DFT results

## Ba2S2Se2Si (space group P21/m)
r²SCAN+rVV10 shifted to the HSE06 gap results
n_∞: 2.23
electronic contribution to the dielectric constant: 4.99
real part of the complex refractive index at 589 nm: 2.33
Δn(λ → ∞): 0.079
birefringence (λ = 589 nm): 0.092
Abbe no.: 19

## Br6Tl2Zr (space group R-3)
r²SCAN+rVV10 shifted to the HSE06 gap results
n_∞: 2.15
electronic contribution to the dielectric constant: 4.62
real part of the complex refractive index at 589 nm: 2.25
Δn(λ → ∞): 0.031
birefringence (λ = 589 nm): 0.036
Abbe no.: 15